A substitutional As impurity at the S site in SnS2 (stannic sulfide) [#141] (1-in-16 replacement) was studied in PBE (remark: doubtful), where its M_tot per cell equals 0.333 μ_B and its largest local spin magnetic moment μ_spin equals 0.068 μ_B.

A substitutional Au impurity at the Hg site in In4HgMgS8 [#216] (1-in-4 replacement) was studied in r²SCAN+rVV10, where its M_tot per cell equals 0.980 μ_B and its largest local spin magnetic moment μ_spin equals 0.189 μ_B.

Within PBEsol, a substitutional Fe impurity at the Ti site in SrTiO3 (strontium titanium trioxide) [#99] (12.5% Fe doping, -0.8% biaxial strain in the (001) plane) is found to have a M_tot per cell of 2 μ_B and a largest local spin magnetic moment μ_spin of 1.549 μ_B.

A neutral Bi vacancy in Bi2O2S (bismuth oxysulphide) [#139] (periodic cell with 25 atoms) was studied in PBE (remark: doubtful: the moment doesn't fit the electron count, so bands are partly filled on this k-mesh), where its M_tot per cell equals 0.611 μ_B and its largest local spin magnetic moment μ_spin equals 0.121 μ_B.

Within PBEsol, a substitutional O impurity at the F site (next to 1 Co) in CoNaF4 [#65] (6.25% O doping) is found to have a M_tot per cell of 15 μ_B and a largest local spin magnetic moment μ_spin of 2.740 μ_B.

Within PBE+D3, a neutral Sn vacancy (site 1 of 2) in Sn3GeO8 [Immm] (24-atom cell) is found to have a M_tot per cell of 4 μ_B and a largest local spin magnetic moment μ_spin of 0.622 μ_B.

Within LDA, a substitutional Zn impurity at the Al site (6-fold site) in Al2O3 (aluminum(III) oxide) [#160] (1-in-14 replacement) (remark: doubtful: the moment doesn't fit the electron count, so bands are partly filled on this k-mesh) is found to have a M_tot per cell of 0.898 μ_B and a largest local spin magnetic moment μ_spin of 0.089 μ_B.

Within PBE+D3(BJ), a substitutional P impurity at the Se site (site 2 of 4) in WSSe [#156] (1-in-12 replacement) (remark: doubtful) is found to have a M_tot per cell of 0.140 μ_B and a largest local spin magnetic moment μ_spin of 0.023 μ_B.

In substituting for Mg in CsMgF3 [Pm-3m] (25% In) was studied in PBE, where its M_tot per cell equals 0.977 μ_B and its largest local spin magnetic moment μ_spin equals 0.464 μ_B.

Within HSEsol, a substitutional Bi impurity at the Mo site in 2H-moly disulfide (1-in-8 replacement) (remark: doubtful: the k-mesh, or the interpolation on it, may be too coarse) is found to have a M_tot per cell of 1 μ_B and a largest local spin magnetic moment μ_spin of 0.263 μ_B.

A neutral Si vacancy in beta-trisilicon tetranitride (periodic cell with 28 atoms) was studied in PBEsol (remark: doubtful: the moment doesn't fit the electron count, so bands are partly filled on this k-mesh), where its M_tot per cell equals 3.467 μ_B and its largest local spin magnetic moment μ_spin equals 0.618 μ_B.

A neutral O vacancy (site 2 of 2) in CrSr2O4Cl [#57] (periodic cell with 32 atoms) was studied in PBEsol, where its M_tot per cell equals 6 μ_B and its largest local spin magnetic moment μ_spin equals 1.646 μ_B.